We ran HISS on a (1 1 0)-oriented surface of TiRu<sub>5</sub>Al<sub>4</sub> (P4/mmm) (thickness t = 6.4 Å) (remark: doubtful: it includes the strain energy of another functional's geometry) and found that its surface formation energy is 2.69 J/m^2.
We ran PET-MAD-S 1.6 (machine-learned potential) on a (1 1 0)-oriented surface of Ca<sub>4</sub>Au<sub>5</sub>In (P4/mmm) (thickness t = 5.0 Å) and found that its surface formation energy is 0.63 J/m^2.
When a (10-10)-oriented surface of Zr<sub>3</sub>CoNi<sub>2</sub>Al<sub>3</sub> (P-62m) (thickness t = 17.6 Å) is calculated with r2SCAN+rVV10, the surface formation energy is 2.46 J/m^2.
We ran r2SCAN on the (001) surface of VAl12 (Im-3) (7.5 Å film) and found that its surface formation energy is 1.13 J/m^2.
When a (11-20)-oriented surface of Zr<sub>2</sub>BTe (P6<sub>3</sub>/mmc) (thickness t = 5.4 Å) is calculated with PET-MAD-S 1.6 (machine-learned potential), the surface formation energy is 1.89 J/m^2.
When a (0 1 0)-oriented surface of Hf<sub>2</sub>TiC<sub>2</sub> (C2/m) (thickness t = 9.2 Å) is calculated with vdW-DF3-opt1 (remark: doubtful: it includes the strain energy of another functional's geometry), the surface formation energy is 2.00 J/m^2.
We ran PBEsol on the (001) surface of CoPt2 (Cmcm) (5.7 Å film) and found that its surface formation energy is 2.50 J/m^2.
When the (11-20) surface of Pb3CdS2Se2 (R-3m) (6.2 Å film) is calculated with PET-MAD-S 1.6 (machine-learned potential), the surface formation energy is 0.47 J/m^2.
When a (1 0 0)-oriented surface of KNa<sub>2</sub>VO<sub>4</sub> (I-42m) (thickness t = 8.6 Å) is calculated with PBEsol, the surface formation energy is 0.53 J/m^2.
We ran MS1 on a (1 0 0)-oriented surface of VOF (Pnma) (thickness t = 10.5 Å) (remark: doubtful: it includes the strain energy of another functional's geometry) and found that its surface formation energy is 0.76 J/m^2.
We ran EAM (force field) on the (110) surface of NiCuAl2 (Fm-3m) (4.1 Å film) and found that its surface formation energy is 1.20 J/m^2.
When the (110) surface of Heusler Rh2CuSn (Fm-3m) (8.7 Å film) is calculated with r2SCAN+SOC (remark: doubtful: it includes the strain energy of another functional's geometry), the surface formation energy is 1.71 J/m^2.